First-principles data

Q: What does PBEsol give for Ca<sub>3</sub>Ag<sub>3</sub>P<sub>2</sub>Bi [P-6, #174]?
A: The lowest Γ-point phonon frequency excluding acoustic modes (imaginary reported as negative) is 71.90 cm^-1.

Q: What does r2SCAN+SOC give for CdHgSTe [P3m1, #156]?
A: The lowest Γ-point phonon frequency excluding acoustic modes (imaginary reported as negative) is 20.39 cm^-1.

Task: estimate the PBEsol result for CsO [Immm, #71] (under uniaxial strain of +2% in the [001] direction).
Answer: lowest Γ-point phonon frequency excluding acoustic modes (imaginary reported as negative) 70.08 cm^-1, average ε<sub>∞</sub> 3.272 and static refractive index n(0) averaged over directions 1.809

Q: What does PBE give for Y<sub>2</sub>RhZn [P4/mmm, #123] (+1.5% biaxial strain parallel to (001))?
A: The lowest Γ-point phonon frequency excluding acoustic modes (imaginary reported as negative) is 85.40 cm^-1.

Q: What does PBEsol give for FeSi-type RuSi [P213] (at 1.5 GPa)?
A: The lowest Γ-point phonon frequency excluding acoustic modes (imaginary reported as negative) is 164.7 cm^-1.

Q: What does PET-OMat-S (machine-learned potential) give for Mo<sub>4</sub>GaSe<sub>4</sub>S<sub>4</sub> [Cm, #8]?
A: The lowest Γ-point phonon frequency excluding acoustic modes (imaginary reported as negative) is 86.83 cm^-1.

Q: What does PBE+D3 give for InGaAlSb3 [Cm]?
A: The lowest Γ-point phonon frequency excluding acoustic modes (imaginary reported as negative) is 45.84 cm^-1.

Task: estimate the PBEsol result for MgGeN2 [P3m1] (-1.5% uniaxial strain along [0001]).
Answer: lowest Γ-point phonon frequency excluding acoustic modes (imaginary reported as negative) 155.1 cm^-1

Task: estimate the PBEsol result for ZnAlC [F-43m, #216].
Answer: lowest Γ-point phonon frequency excluding acoustic modes (imaginary reported as negative) 191.1 cm^-1

Task: estimate the PET-MAD-S 1.6+D3(BJ) (machine-learned potential) result for γ-InSe [R3m] (-0.5% biaxial strain in the (0001) plane).
Answer: lowest Γ-point phonon frequency excluding acoustic modes (imaginary reported as negative) 36.35 cm^-1

Q: What does LDA give for a sheet of ScBiSe2Te?
A: The lowest Γ-point phonon frequency excluding acoustic modes (imaginary reported as negative) is 47.56 cm^-1.

Task: estimate the PBEsol result for CsCaI<sub>2</sub>Br [Pmmm, #47] (+2% biaxial strain parallel to (001)).
Answer: lowest Γ-point phonon frequency excluding acoustic modes (imaginary reported as negative) 13.72 cm^-1 and average ε<sub>∞</sub> 3.465

Q: What does r2SCAN+rVV10 give for GeSb<sub>2</sub>S<sub>4</sub> [R3m, #160] (at 3 gigapascals)?
A: The lowest Γ-point phonon frequency excluding acoustic modes (imaginary reported as negative) is 52.81 cm^-1.

Task: estimate the PBE result for TiO<sub>2</sub> [P3<sub>1</sub>21, #152].
Answer: lowest Γ-point phonon frequency excluding acoustic modes (imaginary reported as negative) 30.93 cm^-1, average ε<sub>∞</sub> 3.658, static refractive index n(0) averaged over directions 1.913 and n<sub>e</sub> − n<sub>o</sub> 0.036
When TiO2 (anatase, I41/amd) is measured, the refractive index is 2.45. When TiO2 (rutile, P42/mnm) is measured, the electronic permittivity is 7 and the size of the birefringence is 0.279 (single crystal, at 650 nm).

Q: What does PW91 give for cubic SrSnO<sub>3</sub>?
A: The lowest Γ-point phonon frequency excluding acoustic modes (imaginary reported as negative) is 46.84 cm^-1.

Task: estimate the PBEsol result for TiAl<sub>2</sub> [Fm-3m, #225] (at the lattice parameters of PtAl<sub>2</sub>).
Answer: lowest Γ-point phonon frequency excluding acoustic modes (imaginary reported as negative) 295.6 cm^-1

Task: estimate the PBEsol result for Ru<sub>5</sub>Ir [R32, #155].
Answer: lowest Γ-point phonon frequency excluding acoustic modes (imaginary reported as negative) 161.3 cm^-1

Task: estimate the MACE-MPA-0+D3(BJ) (machine-learned potential) result for PbTiO<sub>2</sub>S [P4/mmm, #123].
Answer: lowest Γ-point phonon frequency excluding acoustic modes (imaginary reported as negative) -270.0 cm^-1

Task: estimate the PET-OMat-S (machine-learned potential) result for AlMoN<sub>2</sub> [P-3m1, #164] (at the lattice parameters of VMoN<sub>2</sub>).
Answer: lowest Γ-point phonon frequency excluding acoustic modes (imaginary reported as negative) 216.1 cm^-1

Task: estimate the revPBE result for CuInO2 [P63/mmc].
Answer: lowest Γ-point phonon frequency excluding acoustic modes (imaginary reported as negative) 33.28 cm^-1

Task: estimate the PET-MAD-S 1.6 (machine-learned potential) result for TiWO<sub>4</sub> [Cmmm, #65].
Answer: lowest Γ-point phonon frequency excluding acoustic modes (imaginary reported as negative) 106.7 cm^-1

Task: estimate the SevenNet-l3i5 (machine-learned potential) result for ZrSnO<sub>4</sub> [Cmmm, #65] (at the lattice parameters of GeSnO<sub>4</sub>).
Answer: lowest Γ-point phonon frequency excluding acoustic modes (imaginary reported as negative) -156.8 cm^-1

Task: estimate the PBEsol result for rutile-type ZrO<sub>2</sub> (-1.5% biaxial strain parallel to (001)).
Answer: lowest Γ-point phonon frequency excluding acoustic modes (imaginary reported as negative) 80.86 cm^-1, average ε<sub>∞</sub> 5.179, static refractive index n(0) averaged over directions 2.276 and n<sub>e</sub> − n<sub>o</sub> 0.136
Measurements on unstrained ZrO2 (phase not stated) find an electronic permittivity of 4.8 (refractive index squared), a refractive index of 2.19 and a size of the birefringence of 0.07.

Q: What does PET-OMat-S+D3(BJ) (machine-learned potential) give for 2H-WSe<sub>2</sub> (+3.6% biaxial strain parallel to (0001))?
A: The lowest Γ-point phonon frequency excluding acoustic modes (imaginary reported as negative) is 20.40 cm^-1.